First-principles data

r2SCAN molecular dynamics predicts that one impact of a neutral 5 eV O atom on a-Si₃N₄ with F and NH (rearranged structure) (incident along the normal, on a line that passes 1.77 Å from H 0.7 Å above the top and 1.30 Å from N at the top, slab at 0 K, depths below the host's highest atom, negative above it) (remark: one trajectory, not a mean; a learned potential made the glass) has a depth of the projectile (at 1.2 fs) of -2.86 Å, a depth of the projectile (at 9.2 fs) of -2.23 Å, a depth of the projectile (at 17.2 fs) of -1.60 Å, a depth of the projectile (at 25.3 fs) of -0.99 Å, a depth of the projectile (at 33.5 fs) of -0.36 Å and a depth of the projectile (at 41.9 fs) of 0.14 Å. r2SCAN+rVV10//rev-vdW-DF2 predicts that HfCp2Cl2 adsorbed on Si-terminated HfSi(210) (axes b < c < a) (remark: the same calculation in rev-vdW-DF2 missed its lab check) has an adsorption energy (negative if bound) of -2.09 eV and a formation energy (against Hf(s), CH4(g), HCl(g) and H2(g)) of 5.72 eV.